Simulation summary

formula; space group; system; theory; remark; result; experiment
wz-AlN with a cation-site Lu concentration of 16.7%; -; film orientation (0001), +2% biaxial strain, Al40Lu8N48 simulation cell, one quasi-random structure; DFT (PBEsol); not checked against measurements; "lattice constant a 3.278 Å; unit-cell parameter c 4.953 Å"; -
polar o-HfO2 with 6.25% of the cations replaced by Eu and 1.56% of the O sites left vacant as compensation; -; fully relaxed Hf30Eu2O63 supercell, one special quasi-random structure; r2SCAN+rVV10; not checked against measurements; "lattice constant a 5.253 Å; cell length b 5.037 Å; unit-cell parameter c 5.077 Å"; -
h-BN-like AlN with 33.3% Sc substitution on the cation sublattice, layers constrained to be planar; -; wz (0001) in-plane lattice, ε∥ = -2%, 1 SQS, Al32Sc16N48; DFT-LDA; not checked against measurements; "lattice constant a 3.181 Å; unit-cell parameter c 4.492 Å"; -
wurtzite Al0.75Sc0.25N alloyed with Hf at 4.17% of the metal sites and C at 4.17% of the non-metal sites; -; fully relaxed Al34Sc12Hf2C2N46 supercell, one special quasi-random structure; DFT-LDA; not checked against measurements; "lattice constant a 3.239 Å; unit-cell parameter c 4.912 Å"; -
HfO2 (polar orthorhombic, No. 29) doped with Al and Nb on 12.5% and 12.5% of the cation sites respectively; -; fully relaxed Hf24Al4Nb4O64 supercell, one special quasi-random structure; r2SCAN+rVV10; not checked against measurements; "lattice constant a 5.280 Å; cell length b 4.939 Å; unit-cell parameter c 5.010 Å"; -
hcp Ca; P63/mmc; -; DFT (r2SCAN); -; "a 3.9343 Å; c-axis length 6.4772 Å"; a = 3.98, c = 6.52 Å (hcp, above 450 C)
layered hexagonal phase of GaN containing zinc at 25% and silicon at 25% of the cation sites, constrained to stay flat; -; fully relaxed Ga24Zn12Si12N48 supercell, one special quasi-random structure; DFT-LDA; not checked against measurements; "lattice constant a 3.235 Å; unit-cell parameter c 4.588 Å"; -
anatase polymorph of TiO2 with 2 In and 2 Sb incorporated substitutionally at Ti sites for every 8 formula units; -; energetically preferred among sampled configurations, mechanically free, P2221 structure, axes a ≤ b of the anatase parent cell; r2SCAN+rVV10; not checked against measurements; "a 3.868 Å; unit-cell dimension b 3.868 Å; c-axis length 10.062 Å; volume per formula unit 37.63 Å³; max(abs(α − 90°), abs(β − 90°), abs(γ − 90°)) 0.1 °"; -
La–Si co-doped polar o-phase ZrO2 (Pca2_1) with La on 6.25% and Si on 3.12% of cation sites, compensated by vacancies on 1.56% of O sites; -; fully relaxed Zr29La2SiO63 supercell, one special quasi-random structure; r2SCAN+rVV10; not checked against measurements; "lattice constant a 5.284 Å; cell length b 5.104 Å; unit-cell parameter c 5.130 Å"; -
perovskite SrTiO3:La,Al (1 La_Sr + 1 Al_Ti per 4 f.u.); -; lowest arrangement found, (111) film clamped to the lattice of SrRuO3, space group P1, pseudocubic axes a ≤ b ≤ c; DFT (PBEsol); "not checked against measurements; for one orientation of the dopants"; "a 3.870 Å; unit-cell dimension b 3.873 Å; c-axis length 3.889 Å; volume per formula unit 58.29 Å³; average cation–anion–cation bond angle between linked octahedra 169.0 °; max(abs(α − 90°), abs(β − 90°), abs(γ − 90°)) 0.8 °"; -
perovskite BaZrO3; -; (001) film at 0% biaxial strain, space group C2/m, pseudocubic axes a ≤ b; DFT (PBEsol); "not checked against measurements; its symmetry isn't settled"; "a 4.178 Å; unit-cell dimension b 4.178 Å; c-axis length 4.186 Å; volume per formula unit 73.06 Å³; average cation–anion–cation bond angle between linked octahedra 172.2 °; max(abs(α − 90°), abs(β − 90°), abs(γ − 90°)) 0.1 °"; -
AlN in the NaCl (B1) structure containing 12.5% calcium and 12.5% silicon on the metal sites; -; fully relaxed Al36Ca6Si6N48 supercell, one special quasi-random structure; DFT (r2SCAN); not checked against measurements; lattice constant a 4.148 Å; -